With B2GP-PLYP-D3(BJ)//ωB97X-D3(BJ), we obtain for the gas-phase dissociation TeMePh → TeMe + Ph (remark: not checked against measurements) a bond dissociation energy at 0 K of 2.73 eV. Calculations on the O atom (of those within 4 Å) whose 1s level changes most at an O vacancy (charge 0) in a-In-Ga-O (cation ratio In:Ga = 1:1) with r2SCAN with a full core hole (remark: such values missed their lab check; a learned potential made the glass; some sites may ionize in a larger cell; some sites aren't minima in HSE06; some sites include a lasting rearrangement of the glass) yield an onset of the O K-edge absorption (where the cross-section reaches 0.25 Mb, with 1 eV broadening, calibrated to ZnO's measured peak, mean over 32 sites) of 531.70 eV, an onset of the O K-edge absorption (where the cross-section reaches 0.25 Mb, with 1 eV broadening, calibrated to ZnO's measured peak, lowest of 32 sites) of 530.48 eV, an onset of the O K-edge absorption (where the cross-section reaches 0.25 Mb, with 1 eV broadening, calibrated to ZnO's measured peak, highest of 32 sites) of 533.12 eV, a scatter (1σ) of the onset of the O K-edge absorption (over 32 sites) of 0.61 eV, an onset of the O K-edge absorption (where the cross-section reaches 0.25 Mb, with 1 eV broadening, calibrated to ZnO's measured peak, mean over the 5 sites where it's bonded to 3 Ga) of 532.74 eV and an onset of the O K-edge absorption (where the cross-section reaches 0.25 Mb, with 1 eV broadening, calibrated to ZnO's measured peak, mean over the 11 sites where it's bonded to 2 In and 1 Ga) of 531.27 eV. With HSE06 (partly with r2SCAN force constants) + T-matrix, we obtain for a Ga atom occupying a Si lattice site (GaSi) in β-Si3N4 (electrically neutral, paramagnetic with 1 unpaired e⁻) (remark: not checked against measurements; leaves out scattering by the defect's spin or reorientation; this method makes the pure crystal's conductivity far too high) a lowest resonant phonon-scattering frequency (sharp or broad, from the scattering phase shifts) of 4.9 THz. With RPBE//r2SCAN+rVV10, we obtain for the etch step (*O)2SiF2 + HF(g) + H2O(g) → (*O)SiF3 + *OH + H2O(g) (HF breaking the Si-O back bond, with H2O as the proton's relay; once the site has reacted with 1 HF) on amorphous SiO2 with a free OH density of 1.4 nm⁻² (attack on the 1.61 Å bond of the Si with pre-reaction bonds to F (1.58, 1.58 Å) and O (1.59, 1.61 Å), in a cell of 1.45 nm²) (remark: not checked against measurements; one patch of a glass that a learned potential made; one site of one small amorphous model; other bonds change too; the surface is metastable, as it has a lower form) a reaction energy (from the separated reactants to the separated products) of -0.67 eV and a desorption energy of the gaseous product of 0.13 eV.